BP (space group F-43m) doped with Ge to 1.3×10²¹ cm⁻³ (3.12% substitution of P) (neutral dopants on a regular lattice, r2SCAN cell of the dopant-free crystal, SOC off) was studied in LAK on r2SCAN geometries (remark: not checked against measurements), where its doping-induced valence band edge shift (aligned at the host cores) equals 0.210 eV, its unfolded spectral weight of the valence band maximum equals 91 %, its VBM weight on Ge equals 6.0 %, its doping-induced conduction band edge shift (aligned at the host cores) equals 0.079 eV, its spectral weight retained by the conduction band edge equals 98 % and its fraction of the conduction band edge state on germanium equals 0.9 %.
the reaction Si2Cl6* → 2 SiCl3* on Si-terminated C54-TiSi2(111) precovered with 8.8 Si per nm² (in-plane cell area 1.36 nm²) was studied in r2SCAN+rVV10//rev-vdW-DF2 (remark: not checked against measurements), where its ΔrE for separately adsorbed species equals -1.20 eV.
a single Ir adatom on Pt(111) under 1.5% of biaxial tension was studied in GGA-PBEsol (remark: functionals disagree on its spin), where its adatom–Pt bond length (shortest) at the most stable site equals 2.40 Å, its perpendicular height over the clean surface's highest atom, in the most favorable site equals 1.53 Å, its Bader charge q in the most favorable site equals 0.09 e, its adatom local spin magnetic moment, magnitude, by Hirshfeld analysis at the energetically most favorable site equals 0.00 μ_B and its E_hcp − E_fcc equals 0.282 eV.
Within r²SCAN, polar orthorhombic (Pca21) ZrO2 with Zn on 3.12% of the cation sites and compensating vacancies on 1.56% of the O sites ((111) film with εxx = εyy = 0% in the film plane, one Zr31ZnO63 SQS supercell, homogeneous reversal, former spacer layers carrying the polarization afterwards and former polar layers acting as spacers) (remark: not checked against measurements) is found to have a polarization switching barrier of 37.5 meV per formula unit, a ΔE between final and initial polarization states, E_final − E_initial, with dopants kept on their original sites of 18.3 meV per formula unit and a ½ΔP on switching, c-axis component of 47.3 μC cm⁻².
An O atom (neighbours Ga at 1.88 Å (which has 5 O), Ga at 1.92 Å (5 O), In at 2.06 Å (5 O)) in amorphous In-Ga mixed oxide with a molar In-to-Ga ratio of 1:2 (pristine, quenched model 8) was studied in r2SCAN ΔSCF (remark: not checked against measurements; a learned potential made the glass), where its oxygen 1s core-level binding energy minus its mean value in the film without defects equals -0.17 eV.
Within r²SCAN, an O atom (bonded to 3 Ga; 3.96 Å from the defect) at interstitial H (charge +1; as a hydroxyl; nearest metals Ga at 2.4 Å, Ga at 2.4 Å, Ga at 2.5 Å, Ga at 2.5 Å and Ga at 2.6 Å) in Ga2O3 in the amorphous phase (remark: such values missed their lab check; a learned potential made the glass) is found to have an electric quadrupole coupling constant C_Q of the O-17 nucleus of 6.45 MHz and an asymmetry parameter of the nuclear quadrupole interaction of 0.33.
An H atom (neighbours Zn at 1.63 Å (which has 3 O), Zn at 1.70 Å (3 O); nearest O at 2.48 and 2.68 Å) at an O vacancy holding one H (charge -1; as H on metal; the missing O was bonded to 5 Zn; nearest metals Zn at 1.8 Å, Zn at 1.9 Å, Zn at 2.1 Å, Zn at 2.2 Å and Zn at 2.3 Å) in amorphous In-Zn mixed oxide with a molar In-to-Zn ratio of 1:2 was studied in HSE06 on r2SCAN geometries (remark: such values missed their lab check, which had only other elements; a learned potential made the glass; it may ionize in a larger cell; metals trap two of the electrons, and in HSE06 such forms are almost never as stable as charge +1), where its C_Q (e²qQ/h) of ²H equals 0.062 MHz and its asymmetry parameter of the nuclear quadrupole interaction equals 0.61.
Within HSE, the F interstitial adjacent to S at the O position in low quartz (SiO2) (most stable configuration of each charge state) (remark: not checked against measurements) is found to have a donor level (+/0) above Ev of 2.19 eV, a pressure coefficient of ε(+1/0) − EV of 111 meV/GPa and a pressure coefficient of EC − ε(+1/0) of -6 meV/GPa.
Within rev-vdW-DF2, the AlH(CH3)2* → Al(CH3)2* + H* step on Al-terminated RuAl(100) at a CO precoverage of 11.2 nm⁻² (in-plane cell area 1.07 nm²) (remark: this method missed its lab check on clean surfaces' barriers; an adsorbed state may be short-lived; the surface itself rearranges; the layer rearranges into a higher form than its reference, and a lower one may exist) is found to have an activation energy from the adsorbed reactant of 1.42 eV.
Sc at the Hf position adjacent to N at the O position in baddeleyite-type HfO2 (charge -1, spin 1/2, on the O site with 4 Hf at a mean 2.20 Å, about C1 symmetry, nucleus: O with 3 Hf at 2.11 to 2.23 Å and 1 Sc at 2.22 Å, 2.75 Å from the atom with the most spin) was studied in r2SCAN on HSE06 geometries (remark: this charge is never the stable one; in a test radical the isotropic part was over 25% off the all-electron value), where its a_iso(¹⁷O) equals -10.5 MHz and its anisotropic part b of the ¹⁷O hyperfine interaction (A∥ = a_iso + 2b) equals -5.29 MHz.
Al(CH3)2Cl* → Al(CH3)2* + Cl* on Ir-precovered Al/Ir-terminated IrAl(110) (15.6 Ir/nm²) (in-plane cell area 1.02 nm²) was studied in optB88-vdW//rev-vdW-DF2 (remark: the same calculation in rev-vdW-DF2 missed its lab check on clean surfaces' barriers; a bond is so stretched that an adsorbate may be little more than its pieces; an adsorbed state may be short-lived; it may split as it lands; the barrier may be far too high, as the path may not begin at the reactant's lowest pose), where its activation energy from the adsorbed reactant equals 0.33 eV.
Ni(CO)4* → Ni(CO)3* + CO* on Ni-precovered, Si-terminated NiSi2(111) (15.6 Ni/nm²) (in-plane cell area 1.15 nm²) was studied in r2SCAN+rVV10//rev-vdW-DF2 (remark: the same calculation in rev-vdW-DF2 missed its lab check on clean surfaces' barriers; the saddle is mainly another motion than the bond's breaking), where its reverse activation barrier from the separately adsorbed products equals 2.99 eV and its transition-state energy referenced to the vapour-phase reactant equals -1.42 eV.
the reaction ZrBr4(g) + 4/3 Si3H8(g) → ZrSi2(s) + 2 SiBr2(g) + 16/3 H2(g) was studied in RPBE//rev-vdW-DF2 (remark: this method missed its lab check, putting depositions too far uphill), where its electronic reaction energy ΔEr equals 3.10 eV, its Gibbs free energy change at 200 °C for gaseous reactants and products each at 1 bar equals 0.20 eV, its Gibbs free energy change at 300 °C for gaseous reactants and products each at 1 bar equals -0.34 eV and its Gibbs free energy change at 400 °C for gaseous reactants and products each at 1 bar equals -0.88 eV.
Within HSE06 on r2SCAN geometries, an O atom (bonded to 2 Ga and 1 Zn; 3.02 Å from the defect) at an O vacancy (charge 0; the missing O was bonded to 2 Ga and 1 Zn; nearest metals Zn at 1.3 Å, Ga at 1.6 Å, Ga at 2.8 Å, Ga at 3.2 Å and Ga at 3.5 Å) in amorphous Ga-Zn mixed oxide with a molar Ga-to-Zn ratio of 2:1 (remark: such values missed their lab check; a learned potential made the glass; includes a lasting rearrangement of the glass) is found to have an electric quadrupole coupling constant C_Q of the O-17 nucleus of 4.13 MHz.
Within HSE06 on r2SCAN geometries, an O atom (bonded to 2 Ga and 2 Zn; 2.73 Å from the defect) at an O vacancy (charge +2; the missing O was bonded to 4 Zn; nearest metals Zn at 1.8 Å, Zn at 2.1 Å, Zn at 2.4 Å, Zn at 2.5 Å and Ga at 3.0 Å) in amorphous Ga-Zn oxide (Ga:Zn = 1:1) (remark: such values missed their lab check; a learned potential made the glass) is found to have an electric quadrupole coupling constant C_Q of the O-17 nucleus of 3.22 MHz.
Within HISS, N_O point defect close to the interface of amorphous Al2O3 on amorphous InGaZn4O7 (5.2 Å into the amorphous Al2O3 from interface 1, at a site bonded to 3 Al, Fermi level at the VBM of amorphous InGaZn4O7, against N2 molecules and O2 molecules) (remark: one site in one model; not checked against measurements) is found to have a ΔEf, charge state +1 of 2.47 eV, a ΔEf, charge state 0 of 5.11 eV and a ΔEf, charge state -1 of 7.74 eV.
Within PBE0-D3(BJ)/SMD//B3LYP-D4, OH⁻ cleavage of Si-O in Si(C6H5)(OH)2-OSiH3(aq), a cluster model of a low-κ film or a silane monolayer (3 additional explicit water molecules, 1 M etchant, associative mechanism) (remark: this method missed its lab check; the change with temperature is unreliable) is found to have a log10 of the per-bond transition state theory rate in s⁻¹ at 80 °C in 1 M etchant of 5.5.
Within LC-ωPBE-D3(BJ)/SMD//B3LYP-D4, aqueous Si–Br bond breaking by H2O with H3PO4 as promoter in Si(SiH3)3–Br (cluster model for Si following halogen-based etching) (3 additional explicit water molecules, 1 M etchant, associative mechanism) (remark: this method missed its lab check; no saddle was found, so a constrained structure stands in for it) is found to have a G(TS1) − G(separated reactants) for Si–O formation at 25 °C of 34.5 kJ/mol.
extra O atom at an interstitial site near the amorphous ZrO2/amorphous SiO2 interface (0.6 Å inside a-ZrO2 from interface 1, coordinated by 2 O (q = +2) or by 2 Si and 1 Zr (q = -2)) was studied in HSE (remark: one site in one model; the defect moves or rebonds away from this site; its depth differs with its charge; this method missed its lab check), where its Fermi contact coupling of 17O at the atom carrying the most spin, charge state -1 equals -43.1 MHz.
The etch step SF4(g) → 2 F (each on 1 Al) + SF2 (on 1 N), with the surface's Al-N formed, and Al-N parted (SF4 breaking its S-F bond) on AlN(10-10) (clean surface) (simulation cell of 0.93 nm²) was studied in r2SCAN+rVV10 (remark: crowded by its periodic images; charges from the smooth valence density), where its sum of the Bader charges of the atoms from the gas phase (products adsorbed) equals -0.68 e.
Within r2SCAN+rVV10 with HSE06 band edges, Pd on Zn's site in ZnTe (F-43m) (remark: such peaks were too low in GaN) is found to have a photoluminescence peak energy for radiative recombination of a conduction-band electron with the defect in charge state 0 of 1.23 eV.
An ordered monolayer of the amine C6H7N (R-NH2 → RNH2*, R = phenyl) on bare Ti(0001) surface (molecules packed at 3.85 per nm², 2 to a cell) was studied in r2SCAN+rVV10 on rev-vdW-DF2 geometries (remark: not checked against measurements; r2SCAN+rVV10's magnetism here may be an artefact; not every molecule is bonded to the surface; a ring has leant over, and binds through its carbons; without spin, though the layer may be magnetic), where its monolayer formation energy per molecule from the uncoated substrate and the vapor (negative values favorable) equals -2.77 eV.
the reaction AlCpI* → Al(Cp)* + I* on Al-terminated D023-ZrAl3(110) was studied in RPBE//rev-vdW-DF2 (remark: this method puts whole depositions too far uphill), where its ΔrE for separately adsorbed species equals -0.37 eV.
Within HSE, Mg on Hf's site near the interface of monoclinic HfO2(001) on amorphous SiO2 (site 1.2 Å inside monoclinic HfO2, counted from interface 2, coordinated to 7 O) (remark: one site in one model; a metastable level; involves a charge at which the stack's own anions bond to each other; this method missed its lab check) is found to have a (+1/0) charge transition level above the VBM of amorphous SiO2 of 1.73 eV and a (+1/0) charge transition level below the CBM of amorphous SiO2 of 5.74 eV.